When B2CCoRhY (space group I-4m2, tetragonal) is calculated with OFR2 (remark: doubtful: it includes the strain energy of another functional's geometry), the mixing enthalpy with respect to I4/mmm YRh2B2C and I4/mmm YCo2B2C is 4.283 meV atom⁻¹.